First-principles data

formula, symmetry, system, method, remark, result
(001)-oriented Co2Si-type Ni2Ge surface, -, 10.9 Å thin film, LDA, -, density of states within about 0.2 eV of the Fermi level 0.544 states/eV per atom
TlSe, P63/mmc, "(10-10) surface, 4.5 Å film", PBE+D3(BJ), doubtful, density of states within about 0.2 eV of the Fermi level 0.592 states/eV per atom
NiFe, -, "(110)-cut slab, film thickness ~9 Å, {100}-oriented with respect to the parent cubic axes, Mn in place of the outermost Fe", PW91, -, density of states within about 0.2 eV of the Fermi level 0.807 states/eV per atom; largest spin moment on one atom 3.792 μB
(100)-oriented HfTiN surface, #31, 6.3 Å thin film, PBE, -, density of states within about 0.2 eV of the Fermi level 1.006 states/eV per atom
(010)-oriented Au2Ag surface, #71, 4.1 Å thin film, PW91, -, density of states within about 0.2 eV of the Fermi level 0.315 states/eV per atom
La2Ni2I, P-6m2, "(11-20) surface, 4.1 Å film", r²SCAN, doubtful, density of states within about 0.2 eV of the Fermi level 0.490 states/eV per atom
dhcp Pd, P63/mmc, "(0001) surface, 15.8 Å film", optB88-vdW, -, density of states within about 0.2 eV of the Fermi level 2.340 states/eV per atom
fcc Ag, -, -, LDA (VWN), doubtful, density of states within about 0.2 eV of the Fermi level 0.277 states/eV per atom
(100)-oriented PdNiGe2 surface, #31, 5.3 Å thin film, PBEsol, -, density of states within about 0.2 eV of the Fermi level 0.446 states/eV per atom
Ba2InBi, #38, -, PW91, -, density of states within about 0.2 eV of the Fermi level 0.632 states/eV per atom; mean Fermi velocity 3.114 10⁵ m/s
(010)-oriented MgAl2 surface, #65, 18.9 Å thin film, LDA, -, density of states within about 0.2 eV of the Fermi level 0.408 states/eV per atom
(101)-oriented L10 MnGa surface, -, 13.1 Å thin film, PBEsol, -, density of states within about 0.2 eV of the Fermi level 0.589 states/eV per atom; spin polarisation near the Fermi level -29.65 %; largest spin moment on one atom 3.144 μB
CdO, -, "(001)-cut slab, about 7 Å thick, with manganese in place of the outermost cadmium", PBEsol, -, density of states within about 0.2 eV of the Fermi level 0.078 states/eV per atom; spin polarisation near the Fermi level 95.02 %; largest spin moment on one atom 4.380 μB
2H-LaBr2, -, "freestanding sheet, 1 layer thick", PBE+D3, -, density of states within about 0.2 eV of the Fermi level 1.462 states/eV per atom
PdTa2Se5, #63, "freestanding sheet, 1 layer thick", r2SCAN+D3(BJ), -, density of states within about 0.2 eV of the Fermi level 0.161 states/eV per atom
NbS2, P-3m1, -, vdW-DF, -, density of states within about 0.2 eV of the Fermi level 0.688 states/eV per atom; mean Fermi velocity 3.908 10⁵ m/s